crystal; space group; system; method; remark; result
orthorhombic MgCuPCl; Pmm2; +1.5% uniaxial strain along [100], other dimensions held; GGA-PBE; -; "mean nearest-neighbour distance 2.329 Å; minimum distance from P to its nearest neighbors 2.211 Å; first-shell P bond distance (max.) 2.506 Å"
orthorhombic ordered Cd0.5Zn0.5Ge2O5; Amm2; -; rSCAN; doubtful: it includes the strain energy of another functional's geometry; E_form -1.67 eV per atom